First-principles data

- DyHBr2 (P6_3/mmc, no. 194): r²SCAN+D3(BJ) net spin moment 1.25 μ_B/atom
- Na4Ni3Pd3 (Cm, no. 8): r²SCAN net spin moment 0.27 μ_B/atom
- FeNiPt8 (P2/m, no. 10): rVV10+SOC net spin moment 0.50 μ_B/atom
- CuBrCl (P21/m), on the lattice of AgBrCl: rVV10+SOC net spin moment 0.28 μ_B/atom
- MnPb2 (I4/mcm): HSE06 net spin moment 0.00 μ_B/atom
- MnTiF6 (manganese hexafluorotitanate) (R-3, no. 148): r²SCAN net spin moment 0.62 μ_B/atom
- Rh4Co (I4/m, no. 87): r²SCAN net spin moment 0.71 μ_B/atom
- ZnVAlO4 (Imma): AM05+U net spin moment 0.29 μ_B/atom
- Ba2LaRuO6 (R-3, no. 148), +0.75% biaxial strain in the (0001) plane: r²SCAN+rVV10 (remark: not the ground state) net spin moment 0.30 μ_B/atom
- CoNiGa2 (P4/mmm): optB88-vdW net spin moment 0.16 μ_B/atom
- Ba2CrSbO6 (Fm-3m, no. 225), +1.5% biaxial strain in the (111) plane, other dimensions held: HSE06 net spin moment 0.30 μ_B/atom
- Ni3Au3Pd2 (C222, no. 21): r²SCAN+rVV10 net spin moment 0.36 μ_B/atom
- D019 WCo3 (P6_3/mmc, no. 194), +3% biaxial strain in the (10-10) plane, other dimensions held: PBEsol net spin moment 0.23 μ_B/atom
- TaFe3Ni2 (Fmm2, no. 42): r²SCAN net spin moment 1.40 μ_B/atom
- Fe3N2 (I4/mmm, no. 139), +1.5% uniaxial strain along [100]: HSE06 (remark: not the ground state) net spin moment 0.00 μ_B/atom
- SrRu3Ga2 (P6/mmm, no. 191): PBEsol net spin moment 0.35 μ_B/atom